{"formula": "In₃CuAu₁₂", "sg": "Amm2", "case": "Vac_Au (q = 0) defect (site 1 of 7), 32-atom cell, from the pure elements", "xc": "HSE06", "remark": "doubtful: it includes the strain energy of another functional's geometry", "formation enthalpy [eV]": 0.61}
{"formula": "Ti2Ni9Zn", "sg": "P4/mmm", "case": "neutral Ti vacancy, 48-atom cell, from the pure elements", "xc": "PBEsol", "formation enthalpy [eV]": 4.32}
{"formula": "ZrPd5Ag2", "sg": "I4/mmm", "case": "neutral Pd-on-Ag antisite, 32-atom cell, from the pure elements", "xc": "r²SCAN", "formation enthalpy [eV]": -0.14}
{"formula": "Fe₁₄MnGe", "sg": "Cmmm", "case": "Vac_Fe (q = 0) defect (site 6 of 6), 32-atom cell, from the pure elements", "xc": "PBEsol", "formation enthalpy [eV]": 1.95}